First-principles data

RuCuAl4 (R-3m), (11-20) surface, 6.1 Å film by PBEsol -> work function φ 4.4 eV
tantalum monoboride (TaB) (Cmcm), (001) surface plane, 7.9 Å film by PBE -> work function φ 3.6 eV [lab value: TaB (Cmcm): work function = 2.9 eV]